Calculated properties

crystal	space group	system	functional	remark	result	measured
Rb2CAs2	C2/m	-	DFT (PBEsol)	doubtful	hole mass (harmonic mean over directions) 1.073 m_e	-
TaNiGe	Pnma	-	PET-OMAD-S (machine-learned potential)	-	lowest optical phonon at the zone centre (negative if imaginary) 49.54 cm⁻¹	-
GeSiO4	I-4	-	DFT (PBEsol)	-	formation energy -2.25 eV/atom	-
titanium orthosilicate (TiSiO4)	I-4	under biaxial strain of +3% in the (001) plane	HSE12s	-	calculated band gap 6.01 eV	-
SnPbTe2	P4/mmm	-	DFT-LDA	-	volume 31.2 Å³/atom	-
ordered CuAlSTe0.5Se0.5	P1	-	rSCAN	-	hole mass (harmonic mean over directions) 0.483 m_e	-
ordered Zr2.5Ti0.5Sn	I4/mmm	-	hybrid DFT (HSE06)	-	volume 21.5 Å³/atom	-
Ge2BiSbSe5	Cm	-	DFT (r2SCAN)	-	formation energy -0.23 eV/atom	-
ZrNb2Mn	Immm	-	hybrid DFT (HSE06)	-	calculated band gap 0.00 eV	-
ordered Hf0.75Zr0.25N	Pmmm	-	DFT (PBEsol)	without LO-TO splitting	highest zone-center phonon frequency 543 cm-1	-
Fe3GaSi2	P4/mmm	-	DFT (r2SCAN)	-	calculated band gap 0.00 eV	-
B20 cobalt monosilicide	P2_13	-	DFT (r2SCAN)	-	lattice constant a 4.383 Å; density 6.865 g/cm³; mean distance to the nearest neighbour 2.293 Å; shortest distance from Si to its first shell of neighbours 2.293 Å; longest distance from Si to its first shell of neighbours 2.712 Å	a = 4.447 Å (FeSi type (B20), X-ray diffraction), density 6.5 g/cm³ (B20)
Pb3ZnSeTe3	Pm	at the lattice parameters of Hg3ZnSeTe3	DFT (PBEsol)	-	lowest optical phonon at the zone centre (negative if imaginary) 19.42 cm⁻¹	-
Li2GeO3	P212121	-	DFT-LDA	-	calculated band gap 3.49 eV	Li2GeO3 (phase not stated): optical gap 6.0 eV (approximate value, photoluminescence)
KAgTe	P-6m2	-	DFT (r2SCAN)	-	lowest optical phonon at the zone centre (negative if imaginary) 59.19 cm⁻¹; mean lattice thermal conductivity at 300 K 1.488 W/(m K); lattice thermal conductivity across the c axis at 300 K 1.899 W/(m K); lattice thermal conductivity along the c axis at 300 K 0.665 W/(m K); mean lattice thermal conductivity at 300 K with a single isotope of each element 1.495 W/(m K)	-
manganese aluminum (MnAl)	P4/mmm	at a pressure of 10 GPa	MACE-MPA-0 (machine-learned potential)	-	volume 12.1 Å³/atom	-
baddeleyite-type TiO2	P21/c	+3% biaxial strain in the (001) plane, other dimensions held	hybrid DFT (HSE06)	-	lowest optical phonon at the zone centre (negative if imaginary) 111.1 cm⁻¹	-
rhombohedral perovskite lanthanum cobaltite	-	-	DFT (PBEsol)	-	density of states within about 0.4 eV of the Fermi level 0.683 states/eV per atom	-
RbCdInBr6	P312	-	r²SCAN+D3(BJ)-ATM	-	static dielectric constant 6.7	-
ordered Mg0.5Cd0.5S0.75Te0.25	R3m	-	DFT (PBEsol)	-	formation energy -0.85 eV/atom	-
Pb4Ir2Pt2C3N	Fmmm	-	DFT (PBEsol)	-	density of states within about 0.4 eV of the Fermi level 0.384 states/eV per atom	-
ordered In0.25Al0.75P0.25As0.75	Pmm2	at a pressure of 8 GPa	r²SCAN+D3(BJ)-ATM	-	static dielectric constant 10.3	-
RbLiHgSe2	I-4m2	-	DD-r²SCANH	-	calculated smallest direct gap 1.872 eV	-
SnGe5Si2	Cmm2	+4.5% biaxial strain in the (001) plane	DFT-LDA	-	volume 24.3 Å³/atom	-